DFT results

We ran r2SCAN on YAu$_{4}$ (#87) and found that its bulk modulus is 124 GPa.

When Ba$_{2}$AcAg$_{5}$Se$_{6}$ (#12) is calculated with r²SCAN+rVV10, the volume is 26.5 Å³ per atom.

We ran r2SCAN on Sc$_{4}$TiTa$_{3}$N$_{8}$ (#166) and found that its quadrupole coupling size (Ta) is 283 MHz and its highest NQR line (Ta) is 55.4 MHz.

We ran r2SCAN on Am$_{2}$Pd$_{2}$Zn (#71) and found that its permittivity at 633 nm (ε1) is -3.4 and its permittivity at 633 nm (ε2) is 16.

When BiGa$_{2}$SbO$_{8}$ (#65) is calculated with r2SCAN, the electrons per atom (filled shells, Bi 6s) is 1.0, the band centre from the valence band top (filled shells, Bi 6s) is -9.40 eV, the electrons per atom (filled shells, Bi 6p) is 1.1, the band centre from the valence band top (filled shells, Bi 6p) is -4.52 eV, the electrons per atom (filled shells, Ga 4s) is 0.5 and the band centre from the valence band top (filled shells, Ga 4s) is -6.04 eV.

We ran r2SCAN on HfNbRu2 (Fm-3m) and found that its calculated band gap is 0.00 eV.

We ran r²SCAN+rVV10 on AuS2O6F2 (P-1) and found that its mean Bader charge (Au) is 1.16 e, its mean Bader charge (S) is 4.06 e, its mean Bader charge (O) is -1.31 e and its mean Bader charge (F) is -0.72 e.

When C$_{7}$H$_{8}$MnO$_{7}$ (#154) is calculated with HSE06, the calculated least direct gap is 3.79 eV.

When SrYNi$_{2}$Si$_{4}$ (#38) is calculated with r2SCAN, the states at the Fermi level per eV per atom of its element (Sr 4d) is 0.30, the states at the Fermi level per eV per atom of its element (Y 4d) is 0.49, the states at the Fermi level per eV per atom of its element (Ni 3d) is 0.36 and the states at the Fermi level per eV per atom of its element (Si 3p) is 0.24.

When C$_{10}$H$_{8}$Br$_{2}$HgN$_{2}$S$_{2}$ (#15) is calculated with r²SCAN+rVV10, the calculated band gap is 3.42 eV.

We ran r2SCAN on FrK$_{2}$Ga$_{9}$ (#119) and found that its distance to the next valence band is 0.32 eV.

We ran r2SCAN on Li13Cd3 (Amm2) and found that its mean Bader basin volume (Li) is 4.5 Å³ and its mean Bader basin volume (Cd) is 76.2 Å³.